[harmonic transition-state theory on r²SCAN+rVV10//rev-vdW-DF2] reaction Ru(acac)2(CO)2* → Ru(CH3C(O)CHC(CH2)O)(acac)(CO)2* + H* on Ru(0001) precovered with 12.6 Si per nm², 1.59 nm² cell, acac: acetylacetonate (remark: the same calculation in rev-vdW-DF2 missed its lab check on clean surfaces' barriers; the surface itself rearranges; an adsorbed state may be short-lived; the layer has a lower arrangement that the search missed; the barrier may be far too high, as the path may not begin at the reactant's lowest pose; the layer rearranges into a lower form than its reference; the search may have missed a lower arrangement of the layer; only an estimate, as no saddle converged; may be too fast, as any rise to the separated fragments isn't counted): log₁₀ of the forward rate constant kf (s⁻¹) at 200 °C = 9.1, log₁₀ of the forward rate constant kf (s⁻¹) at 300 °C = 9.3, log₁₀ of the forward rate constant kf (s⁻¹) at 400 °C = 9.4
[harmonic transition-state theory on RPBE//rev-vdW-DF2] loss of one H atom from adsorbed CH2CH to the Mo(111) surface, leaving CH2C* and H*: log₁₀ of the forward rate constant kf (s⁻¹) at 200 °C = 10.0, log₁₀ of the forward rate constant kf (s⁻¹) at 300 °C = 10.6, log₁₀ of the forward rate constant kf (s⁻¹) at 400 °C = 11.0, common logarithm of the rate constant of the back reaction in s⁻¹ per site, at 300 °C and unit coverages = 5.9